DFT results

Q: What does DFT-PBEsol give for CaPdAuAl2 [Fmm2]?
A: The electronic density of states near the Fermi level (within about 0.4 eV) is 0.486 states/eV per atom.

Q: What does DFT-HSE06 give for a neutral Cu vacancy defect (Vac_Cu) in CsSc3Cu2Te6 [C2/m] (vs. pure elements, 36 atoms/cell) (remark: doubtful: it includes the strain energy of another functional's geometry)?
A: The E_f is 0.90 eV.

Q: What does DFT (LDA) give for Cu2In2Sb [C2/m]?
A: The electronic density of states near the Fermi level (within about 0.4 eV) is 0.390 states/eV per atom.

Q: What does DFT-PBEsol give for CrMoPt6 [P-6m2] (remark: doubtful: two programs disagree under PBEsol)?
A: The electronic density of states near the Fermi level (within about 0.4 eV) is 1.097 states/eV per atom, the largest on-site spin moment is 2.767 Bohr magnetons and the mixing energy relative to MoPt3 and CrPt3 in the P63/mmc structure is -7.193 meV per atom.

Task: estimate the DFT-PBEsol result for a neutral native Bi interstitial (Bi_i) in Ba3Bi4O12 [Im-3] (38-atom host supercell).
Answer: electronic density of states near the Fermi level (within about 0.4 eV) 0.085 states/eV per atom

Q: What does DFT-r2SCAN give for the (110) surface plane of B2 NpTe (10.4 Å slab)?
A: The vacuum work function is 3.00 eV.

Task: estimate the DFT-PBEsol result for a neutral Sr vacancy defect (Vac_Sr) in Sr2MnS2F2 [P-4m2] (28-atom host supercell) (remark: doubtful).
Answer: cell spin magnetic moment 0.112 Bohr magnetons and largest on-site spin moment 3.299 Bohr magnetons

Task: estimate the SCAN+rVV10 result for Hf4ZrSe6Te4 [P3m1].
Answer: electronic density of states near the Fermi level (within about 0.4 eV) 0.188 states/eV per atom

Task: estimate the HSEsol result for a 2D sheet of Hf3TiS2Se6 [C2] (1-layer slab).
Answer: calculated E_gap 0.91 eV

Task: estimate the r2SCAN+rVV10 result for the (110) surface plane of MgSc3Ni2 [P4/mmm] (4.4 Å slab).
Answer: γ_surf 1.34 J m⁻²

Q: What does DFT-PBEsol give for FePd2Cu [P4/mmm]?
A: The formation enthalpy is -0.08 eV atom⁻¹.

Q: What does DFT-r2SCAN give for Zn2ZrTiSn2O10 [Cm]?
A: The effective mass of electrons is 2.22 m_0.

Task: estimate the DFT-r2SCAN result for the (110) surface of B2 ScAg [Pm-3m] (9.6 Å film).
Answer: average nearest-neighbor distance ⟨dNN⟩ 2.863 angstrom, geometric slab thickness excluding atomic radii 7.272 angstrom and smallest interatomic separation 2.838 angstrom

Q: What does DFT-r2SCAN give for a S-for-Se substitution (S_Se) (site 2 of 2) in NaCrSe2 [R3m] (1 of 14 replaced)?
A: The a-axis lattice constant is 3.731 angstrom, the lattice parameter c is 20.68 angstrom, the average bond length at the dopant site (3 nearest neighbors) is 2.463 angstrom and the relative variation of the volume per atom is -0.980 %.

Task: estimate the DFT-r2SCAN result for a Re-for-Cu substitution (Re_Cu) in B2 PdCu [Pm-3m] (1 of 16 replaced).
Answer: energy of substitution 1.23 eV

Q: What does HSE12 give for the (001) surface of KAsF6 [C2/m] (4.2 Å film)?
A: The electron affinity (EA) is 2.27 eV.

Task: estimate the PET-OMAD-S (machine-learned potential) result for RuIrPd [P3m1].
Answer: formation enthalpy 0.02 eV atom⁻¹

Task: estimate the HISS result for Al2SSe2 [Imm2].
Answer: calculated minimum direct band gap 3.713 eV and harmonic mean of the directional hole effective masses 1.160 m_0

Task: estimate the r2SCAN+SOC result for Sc substituting for Ca (site 2 of 2) in Ca2ZrSnN4 [P2/m] (1 in 8).
Answer: calculated largest energy gap near the Fermi level 1.413 eV and calculated gap between the highest occupied and lowest unoccupied levels 0.000 eV

Task: estimate the DFT-HSE06 result for a Pd-for-Mg substitution (Pd_Mg) in MgC2 [P42/mnm] (1 of 16 replaced) (remark: doubtful: the cell's symmetry or starting geometry may have kept it from a lower structure).
Answer: average bond length at the dopant site (2 nearest neighbors) 2.008 angstrom

Q: What does DFT-r2SCAN give for the (11-20) surface plane of KZnP [P63/mmc] (6.1 Å slab)?
A: The ionization energy is 4.07 eV.

Q: What does MS-PBEl give for a neutral Mn vacancy defect (Vac_Mn) in Mg2CrMn3S8 [R-3m] (28-atom host supercell)?
A: The electronic density of states near the Fermi level (within about 0.4 eV) is 0.329 states/eV per atom, the spin polarization near the Fermi level is 10.12 %, the cell spin magnetic moment is 20.83 Bohr magnetons and the largest on-site spin moment is 3.199 Bohr magnetons.

Q: What does MACE-MPA-0 (machine-learned potential) give for NiAu8 [I4/mmm]?
A: The cell volume per atom is 17.3 Å³ per atom.

Q: What does DFT-r2SCAN give for a neutral Cu-on-S antisite defect (Cu_S) (next to 3 Cr and 1 Cu) in CuGaCr4S8 [F-43m] (28-atom host supercell) (remark: not the ground state; doubtful: the moment doesn't fit the electron count, so bands are partly filled on this k-mesh)?
A: The calculated largest energy gap near the Fermi level is 0.240 eV and the calculated gap between the highest occupied and lowest unoccupied levels is 0.000 eV.